[DFT (r2SCAN)] SrZn3Ga2 (space group P6/mmm), neutral Ga vacancy, 36-atom cell, from the pure elements (remark: doubtful): formation energy E_f = 0.3 eV
[PET-OMat-S (machine-learned potential)] TaWMo₅ (space group I4mm, no. 107), neutral W monovacancy, 35-atom supercell, referenced to the pure elements: formation energy E_f = 3.5 eV